First-principles data

According to rev-vdW-DF2, CHOH adsorbed on the Ru(0001) surface precovered with 4.9 × 10^14 C₂H₅/cm² (periodic surface cell of 1.02 square nanometres) (remark: the layer rearranges into a higher form than its reference, and a lower one may exist; an adsorbed state may be short-lived; the layer has a lower arrangement that the search missed; the search may have missed a lower arrangement of the layer) has a shortest C-Ru distance (adsorbate C, surface Ru) of 2.05 Å, a shortest H-Ru distance (adsorbate H, surface Ru) of 1.75 Å, a carbon–hydrogen bond length in the adsorbate of 1.25 Å, a carbon–oxygen bond length in the adsorbate of 1.40 Å and an oxygen–hydrogen bond length in the adsorbate of 0.98 Å.

At the rev-vdW-DF2 level, CH₂NH* on Al/Ru-terminated RuAl(110) shows a shortest C-Ru distance (adsorbate C, surface Ru) of 2.17 Å, a shortest H-Ru distance (adsorbate H, surface Ru) of 1.81 Å, a shortest N-Al distance (adsorbate N, surface Al) of 1.95 Å, a shortest N-Ru distance (adsorbate N, surface Ru) of 2.19 Å, a max. C-H bond length (adsorbate) of 1.21 Å and a carbon–nitrogen bond length in the adsorbate of 1.40 Å.